Calculated properties

When CuZnBi (Cmcm) is calculated with HSE06+D3(BJ), the theoretical band gap is 0.00 eV.
When a Mn dopant on a Fe site in CrFe₂AlC (P4/mmm, No. 123) (sublattice concentration 1/12) is calculated with r2SCAN+rVV10, the density of states within about 0.4 eV of the Fermi level is 0.654 states/eV per atom, the spin polarisation near the Fermi level is -33.65 %, the net spin moment of the cell is 36.28 μB and the largest spin moment on one atom is 2.810 μB.
When the (11-20) surface of Mg3Pd (P63/mmc) (9.2 Å film) is calculated with DFT (LDA) (remark: doubtful: it includes the strain energy of another functional's geometry), the surface energy is 1.00 J/m².
When a (001)-oriented surface of CaMgF₄ (C2/c, No. 15) (7.8 Å thick) is calculated with DFT-PBEsol, the theoretical band gap is 6.09 eV.
We ran r2SCAN+SOC on a neutral Ir vacancy in WMoRuIr (Pmmm) (32-atom cell, from the pure elements) (remark: doubtful: it includes the strain energy of another functional's geometry) and found that its formation energy is 3.78 eV.
When Zn substituting for Au in NbAu2 (P6/mmm) (1 in 18) is calculated with DFT-PBEsol, the density of states within about 0.4 eV of the Fermi level is 0.440 states/eV per atom.
We ran DFT-PBEsol on WSeO₆ (P312, No. 149) and found that its energy of mixing from SeO3 and WO3 in the P6322 structure is -26.54 meV/atom.
We ran DFT-r2SCAN on a C dopant on a N site in Ca₂Fe₂Ge₂N (C2/m, No. 12) (sublattice concentration 1/4) and found that its density of states within about 0.4 eV of the Fermi level is 0.441 states/eV per atom.
When rhombohedral LaNiO₃ is calculated with WC, the density of states within about 0.4 eV of the Fermi level is 0.418 states/eV per atom.
We ran DFT-HSE06 on a Si dopant on an As site in Pd₅CuAs (P4/mmm, No. 123) (sublattice concentration 1/4) and found that its substitution energy is -0.65 eV.
We ran r2SCAN+rVV10 on NbCoB₂ (Pnma, No. 62) and found that its density of states within about 0.4 eV of the Fermi level is 0.495 states/eV per atom.
When a Cd dopant on an Au site in LaYAuSi₃ (Fmmm, No. 69) (sublattice concentration 1/4) is calculated with DFT-PBEsol, the density of states within about 0.4 eV of the Fermi level is 0.350 states/eV per atom.
We ran PBEsol+D3(BJ) on a (110)-oriented surface of InGaAsSb (P222₁, No. 17) (8.6 Å thick) and found that its theoretical band gap is 0.95 eV.
We ran DFT-PBEsol on a (001)-oriented surface of VRh (P2/m, No. 10) (6.5 Å thick) and found that its work function is 4.85 eV.
When a Ge dopant on an Al site in LaAg₃Al (I4mm, No. 107) (sublattice concentration 1/5) is calculated with DFT-HSE06, the density of states within about 0.4 eV of the Fermi level is 0.499 states/eV per atom.
When a Si dopant on a Pt site in cubic Pt₃Al (16.7% Si substitution) is calculated with DFT-HSE06, the density of states within about 0.4 eV of the Fermi level is 0.291 states/eV per atom.
We ran optB88-vdW on TiTaNb3 (P-1) and found that its density of states within about 0.4 eV of the Fermi level is 1.445 states/eV per atom.
When Zr substituting for Hf in HfGe2 (C2/c) (1 in 10) is calculated with PET-OMat-S (machine-learned potential), the substitution energy is -0.39 eV.
We ran DFT-r2SCAN on Ta2RuNiSn2 (I-42d) and found that its formation energy is -0.28 eV per atom.
We ran DFT-r2SCAN on Mg₂ZnSi (Amm2, No. 38) and found that its lattice constant a is 3.991 Å, its lattice constant b is 3.951 Å, its lattice constant c is 9.506 Å, its density is 3.148 g/cm³, its mean distance to the nearest neighbour is 2.564 Å and its shortest distance between two atoms is 2.413 Å.
When a P dopant on a Se site (site 3 of 4) in W₃MoS₂Se₄Te₂ (P3m1, No. 156) (sublattice concentration 1/12) is calculated with r2SCAN+D3(BJ), the lattice constant a is 3.320 Å, the lattice constant c is 26.07 Å, the mean distance from the doped site to its 3 nearest neighbours is 2.403 Å and the change in volume per atom is -0.961 %.
When a neutral As monovacancy (4-fold site) in molybdenum diarsenide (Cmc2₁, No. 36) (36-atom simulation cell) is calculated with DFT-HSE06, the density of states within about 0.4 eV of the Fermi level is 0.228 states/eV per atom.
We ran DFT-PBEsol on a neutral Al-on-Si antisite defect in LaAl₃Si (I4mm, No. 107) (25-atom supercell, referenced to the pure elements) and found that its formation energy is 0.26 eV.
We ran PET-MAD-S 1.6 (machine-learned potential) on a Si dopant on a Ga site in InGa₄Sb₅ (I4̄, No. 82) (sublattice concentration 1/12) and found that its substitution energy is 1.00 eV.